amorphous B69C31 at 2.101 g/cm³ was studied in r²SCAN+rVV10 (remark: a learned potential made the glass), where its constant-volume specific heat (harmonic approximation, 500 K) equals 1.62 J/g·K and its constant-volume specific heat (harmonic approximation, 600 K) equals 1.77 J/g·K.